NaCaTiTaO6 (space group Pc) by DFT (r2SCAN) → volume 11.4 Å³ per atom
Bi<sub>4</sub>TeS<sub>5</sub> (space group P2<sub>1</sub>/m, No. 11) by r2SCAN+rVV10 → volume 27.5 Å³ per atom
Sr4CaO5 (space group R-3m) by r2SCAN+rVV10 → volume 16.3 Å³ per atom
Li3Ag (space group Fm-3m) by DFT (r2SCAN) → volume 16.7 Å³ per atom
LaIr<sub>2</sub>Ga<sub>2</sub> intermetallic (space group P4/nmm, No. 129) by DFT-PBEsol → volume 18.6 Å³ per atom
Ca2TiPt7P3 (space group I-4m2) by DFT (r2SCAN) → volume 16.8 Å³ per atom
Mg<sub>16</sub>TiSn<sub>15</sub>O<sub>48</sub> (magnesium titanium tin oxide) (space group R3, No. 146) by r2SCANh → volume 11.1 Å³ per atom
HfNb<sub>3</sub>C<sub>4</sub> (hafnium niobium carbide) (space group Pm-3m, No. 221) by DFT (LDA) → volume 11.1 Å³ per atom